HSE03 run on BaCoTaO5 in C2/c, (010) surface, 9.5 Å film finished: electron affinity χ = 3.81 eV